DFT results

Q: What does MACE-MPA-0 (machine-learned potential) give for monoclinic ScBiRu2O6 (scandium bismuth ruthenium oxide) (space group C2/m)?
A: The average volume per atom is 12 Å3/atom.

Q: What does PBEsol+DMFT give for L21 Co2FeAl ((110)-plane biaxial strain: +0.8%)?
A: The largest local d moment surviving at long times in the paramagnet is 2.543 Bohr magnetons and the largest instantaneous d-electron local moment is 2.761 Bohr magnetons.

Task: estimate the HSE result for orthorhombic YLuPt2In4 intermetallic (space group Amm2).
Answer: enthalpy of formation -0.9 eV per atom

Q: What does GGA-PBEsol give for orthorhombic CdHg3MgSe5 (cadmium mercury magnesium selenide) (space group Imm2) (P = 3 GPa)?
A: The R at 589 nm is 31.37 %, the refractive index at a wavelength of 589 nm is 3.319, the refractive index at a wavelength of 193 nm is 2.188 and the extinction coefficient κ (λ = 193 nm) is 1.701.

Task: estimate the optB88-vdW result for rhombohedral Ti2Se3 (titanium selenide) (space group R-3m) (+2% uniaxial deformation along [11-20]).
Answer: average volume per atom 21 Å3/atom

Q: What does GGA-PBEsol give for tetragonal Zr6RuRh intermetallic (space group I4/mmm) ((001)-plane biaxial strain: -1.2%)?
A: The mean density of states in a window of roughly ±0.2 eV centred on EF is 0.935 states/eV per atom, the strain energy per atom is 3.449 meV/atom and the average in-plane normal stress (+ tensile, − compressive) is -2.325 GPa.

Q: What does MACE-MPA-0 (machine-learned potential) give for cubic SrO2 (strontium dioxide) (space group Pa-3)?
A: The enthalpy of formation is -2.0 eV per atom.
As measured, SrO2 (tetragonal, I4/mmm) has a formation enthalpy of -633.5 kJ/mol, or -2.189 eV/atom (298 K).

Task: estimate the r²SCAN result for rhombohedral Ba2AuSe2Br (space group R-3m).
Answer: density 5.011 g/cm³, mean nearest-neighbour (NN) spacing 2.866 Å, cell length a 5.503 Å, cell parameter along the c axis 26.89 Å and Se-site bond distance averaged over the first neighbor shell 2.405 Å

Q: What does SevenNet-l3i5 (machine-learned potential) give for monoclinic ordered Fe5Sn0.5Ge0.5 (space group C2/m)?
A: The lowest ω_opt(Γ) (< 0 if imaginary) is 25.21 1/cm.

Q: What does LDA give for NiGeO2 (space group P4/nmm)?
A: The mean density of states in a window of roughly ±0.2 eV centred on EF is 0.218 states/eV per atom.

Q: What does r²SCAN give for rhombohedral SrSnZr2O6 (strontium tin zirconium oxide) (space group R3)?
A: The average volume per atom is 16 Å3/atom.

Q: What does rVV10 give for Ti2Br5I (space group Amm2)?
A: The average volume per atom is 30 Å3/atom.

Task: estimate the AM05 result for tetragonal V2Al intermetallic (space group I4/mcm) (remark: doubtful).
Answer: total-energy difference E − E_I4/mmm 266.2 meV/atom

Task: estimate the MS-B86bl result for MgAu5P (space group P4/mmm).
Answer: theoretical bandgap 0.0 eV

Task: estimate the vdW-DF3-opt2 result for rhombohedral ordered Sn0.5Ge1.5Pb3 (space group R3m).
Answer: mean density of states in a window of roughly ±0.2 eV centred on EF 0.258 states/eV per atom

Q: What does MS2 give for tetragonal Fr2CuF5 (francium copper fluoride) (space group P4/mmm) (remark: doubtful: it includes the strain energy of another functional's geometry)?
A: The enthalpy of formation is -2.2 eV per atom.